Calculated properties

- monoclinic Al1 La2 O6 Sc1 in P21/c, #14, V_Sc: r2SCAN with HSE06 band edges (remark: further charges may be stable) (+/3-) transition level above the valence band 1.18 eV, (+/3-) transition level below the conduction band 4.73 eV
- MoxV1−xSi2 (x = 0.762) in P6222, #180, substitutionally disordered alloy: r²SCAN site-averaged size of the atomic-sphere spin moment on vanadium 0.16 Bohr magnetons
- cubic Cu3 Ga8 Mo2 in I-43d, #220, (110) surface, terminated by CuGa2 over Cu2Ga2: r²SCAN E_vac − EF 4.28 eV
- orthorhombic Ba1 Ni1 S3 Zr1 in Cmcm, #63, (130) surface, terminated by Ni over Ba: r²SCAN Δz of surface Ni (positive away from the slab center) -0.62 angstrom
- orthorhombic Ru2Si3, (110) surface, terminated by Si over Si and Si, from the bulk band edges: HSE electron affinity 3.94 eV
- HgSnSe in Cmme, (010) surface, ending in half a plane of Hg over SnSe: r2SCAN+rVV10 E_vac − EF 4.30 eV
- orthorhombic ordered CdSe0.75S0.25 in Pmn21, #31, V_S: HSE (remark: further charges may be stable) (2+/0) transition level above the valence band 1.07 eV, (2+/0) transition level below the conduction band 0.65 eV
- monoclinic ordered CuGaSe0.5S1.5 in C2, #5, (11-1) surface, terminated by CuGaSeS over GaS2, from the bulk band edges: r²SCAN ionization energy 5.27 eV
- AgBi4F13 in I-4, Bi vacancy, in the growth that favours it most: r2SCAN with HSE06 band edges (remark: further charges may be stable) energy of defect formation with the Fermi level at the gap centre -3.51 eV
- MgF2 in Pbcn, S on F's site: HSE (remark: further charges may be stable) (3+/+) transition level above the valence band 2.48 eV, (3+/+) transition level below the conduction band 7.18 eV, (+/0) donor level above the valence band 3.87 eV, (+/0) donor level below the conduction band 5.79 eV, (0/-) acceptor level above the valence band 5.71 eV, (0/-) acceptor level below the conduction band 3.95 eV
- cubic O2 Po1 in Fm-3m, #225, Po_i: r2SCAN with HSE06 band edges (6+/5+) transition level above the valence band 0.86 eV, (6+/5+) transition level below the conduction band 1.72 eV, (5+/4+) transition level above the valence band 0.93 eV, (5+/4+) transition level below the conduction band 1.65 eV, (4+/2+) transition level above the valence band 1.54 eV, (4+/2+) transition level below the conduction band 1.04 eV
- tetragonal Pb1 Yb1 in P4/mmm, #123, (100) surface, terminated by half a layer of Yb over Pb: r²SCAN surface energy γ 0.89 J/m^2
- α-quartz SiO2, Zn_Si: DD-RSH-CAM 300 K emission peak width (FWHM) for capture of a CBM electron by the -1 charge state 0.96 eV
- MgZnSe2 in Pmn21, Co on Mg's site: r2SCAN+rVV10 with HSE06 band edges (+/0) donor level above the valence band 0.11 eV, (+/0) donor level below the conduction band 2.87 eV, (0/-) acceptor level above the valence band 2.63 eV, (0/-) acceptor level below the conduction band 0.35 eV
- orthorhombic ordered W0.5Mo0.5S2 in Cmm2, #35, S_i, in the growth regime where the defect forms most readily: r2SCAN+rVV10 with HSE06 band edges (remark: further charges may be stable) energy of defect formation with the Fermi level at the gap centre 2.77 eV
- natrotantite (Na2Ta4O11), Ta_i: r2SCAN with HSE06 band edges (remark: further charges may be stable) zero-phonon line (ZPL) for hole capture at q = +3 3.65 eV, relaxation energy E_rel (hole capture, initial charge +3) 0.88 eV, mean phonon energy Eph for capture of a hole by the +3 charge state 68 meV, lower limit of the Huang-Rhys parameter for hole capture at q = +3 12.9, classical hole capture barrier (q = +3) 2.19 eV, Eem (radiative h⁺ capture, initial charge +3) 2.77 eV
- triclinic O12 Pt1 Sr4 Zr3 in P-1, #2: r²SCAN volume 13.5 Å3/atom
- monoclinic Ag1 As3 K2 Se6 in P21/c, #14, V_Se, Wyckoff position 4e at (0.09, 0.22, 0.06): r2SCAN+rVV10 with HSE06 band edges (remark: further charges may be stable) number of singly occupied orbitals in the +1 charge state 1, number of singly occupied orbitals in the 0 charge state 0.00
- 4H-SiC, Ga_Si-Si_C complex: HSE (remark: Ga_Si–Si_C(+1) can rearrange into a lower defect; Ga_Si–Si_C can rearrange into a lower defect) net spin moment at charge +1 0 Bohr magnetons
- orthorhombic O3 Sr2 Zn1 in Pnma, #62, O_i: HSE (+/0) donor level above the valence band 0.29 eV, (+/0) donor level below the conduction band 4.01 eV, (0/2-) transition level above the valence band 2.82 eV, (0/2-) transition level below the conduction band 1.48 eV
- ilmenite-type TiSnO3: r2SCAN+rVV10 energy above the ground-state hull 27 meV/atom, cohesion energy 5.97 eV per atom, theoretical density 4.69 g/cc, formation energy per atom including spin-orbit coupling -2.582 eV per atom
- rhombohedral Ga1 S1 in R3m, #160: HSE computed 1L band gap 3.27 eV
- ZrGe2O6 in C2/c, Cl on O's site, site 8f at 0.13 0.49 0.95, in the growth that favours it most: r2SCAN with HSE06 band edges charge-state +1 formation energy (EF at the VB maximum) -2.42 eV, charge-state 0 formation energy (EF at the VB maximum) 1.79 eV, charge-state -1 formation energy (EF at the VB maximum) 5.62 eV
- Sr2MgGe2O7 in P-421m, (001) surface, ending in 2 Sr over 2 O: r²SCAN height of occupied surface states above the valence-band maximum (VBM) 0.15 eV, scalar surface stress ½ Tr f (positive if tensile) -1.4 N/m